Simulation summary

crystal, symmetry, method, result
BaSrMg2Bi4, I4mm, r2SCAN+rVV10, number of electrons in occupied 5p states per Ba atom 6.0; band center ε_5p − EF of occupied Ba states -13.85 eV; number of electrons in occupied 6s states per Bi atom 1.8; band center ε_6s − EF of occupied Bi states -10.64 eV; number of electrons in occupied 6p states per Bi atom 4.3; band center ε_6p − EF of occupied Bi states -2.12 eV
C12H8Cl2N2Pb, "C2/c, No. 15", r2SCAN+rVV10, number of electrons in occupied 2p states per N atom 3.5; N 2p-band center vs. VBM (occupied states) -4.48 eV; number of electrons in occupied 1s states per H atom 0.7; H 1s-band center vs. VBM (occupied states) -5.89 eV; number of electrons in occupied 6s states per Pb atom 1.9; Pb 6s-band center vs. VBM (occupied states) -5.53 eV
ScRhCuGa, F-43m, r2SCAN, number of electrons in occupied 3d states per Sc atom 1.9; band center ε_3d − EF of occupied Sc states -2.58 eV; number of electrons in occupied 4d states per Rh atom 8.4; band center ε_4d − EF of occupied Rh states -2.62 eV; number of electrons in occupied 3d states per Cu atom 9.7; band center ε_3d − EF of occupied Cu states -3.51 eV
Ni1 Sc1 Ti1, "Pnma, No. 62", r2SCAN, number of electrons in occupied 3d states per Sc atom 1.9; band center ε_3d − EF of occupied Sc states -1.68 eV; number of electrons in occupied 3d states per Ti atom 3.0; band center ε_3d − EF of occupied Ti states -1.65 eV; number of electrons in occupied 3d states per Ni atom 8.8; band center ε_3d − EF of occupied Ni states -2.53 eV
Ag1 In2 O6 Sb1, "R3, No. 146", r2SCAN, number of electrons in occupied 5s states per Sb atom 0.7; Sb 5s-band center vs. VBM (occupied states) -8.63 eV; number of electrons in occupied 5p states per Sb atom 1.1; Sb 5p-band center vs. VBM (occupied states) -5.20 eV; number of electrons in occupied 2p states per O atom 5.0; O 2p-band center vs. VBM (occupied states) -3.30 eV
orthorhombic BaZn2As2, -, r2SCAN, number of electrons in occupied 4p states per As atom 4.8; As 4p-band center vs. VBM (occupied states) -2.74 eV
Au10 Bi1 Zn2, "Fmmm, No. 69", r2SCAN, number of electrons in occupied 6p states per Bi atom 3.3; band center ε_6p − EF of occupied Bi states -3.23 eV
Cu2 Er1 Ge2, "I4/mmm, No. 139", r2SCAN, number of electrons in occupied 5d states per Er atom 2.2; band center ε_5d − EF of occupied Er states -3.08 eV; number of electrons in occupied 3d states per Cu atom 9.7; band center ε_3d − EF of occupied Cu states -3.71 eV; number of electrons in occupied 4s states per Ge atom 1.4; band center ε_4s − EF of occupied Ge states -9.56 eV